HSE06-D3(BJ)//r2SCAN+rVV10 with a ωB97M-V cluster correction run on Si(111), with one H on each top Si atom, etch step (*Si)3Si• + SF4(g) → (*Si)3SiF + SF3(g) (the dangling bond taking F from SF4), 1.15 nm² cell (remark: r2SCAN+rVV10 missed its lab check on barriers; semilocal DFT tends to lower or remove radicals' barriers) finished: activation barrier (from the adsorbed state) = 0.47 eV, transition-state energy (relative to the separated reactants) = 0.18 eV, overall barrier (largest rise from any state to a later one, desorption included) = 0.47 eV
RPBE//r2SCAN+rVV10 run on amorphous SiO2 with 4.1 OH per nm², etch step (*O)2SiF2 + HF(g) + MeOH(g) → (*O)SiF3 + *OH + CH3OH(g) (HF breaking the Si-O back bond, with MeOH as the proton's relay; once the site has reacted with 1 HF), at the Si that starts bonded to F at 1.57, F at 1.58, O at 1.60 and O at 1.61 Å, whose 1.61 Å bond breaks, 1.45 nm² cell (remark: r2SCAN+rVV10 missed its lab check on barriers; a higher saddle may lie on the way; one patch of a glass that a learned potential made; one site of one small amorphous model; the surface is metastable, as it has a lower form) finished: activation barrier (from the adsorbed state) = 0.67 eV, transition-state energy (relative to the separated reactants) = -0.08 eV, reverse barrier (from an intermediate) = 0.10 eV, overall barrier (largest rise from any state to a later one, desorption included) = 0.82 eV